Simulation summary

Crystal; Symmetry; Case; Theory; Typical I–I nearest-neighbor distance [angstrom]; Typical nearest-neighbor distance from I to Mo [angstrom]; Typical Mo–Mo nearest-neighbor distance [angstrom]
Mo; Im-3m; randomly placed I atoms on Mo sites, 3.0 per 100 lattice sites; DFT-PBEsol; 5.30; 2.73; 2.67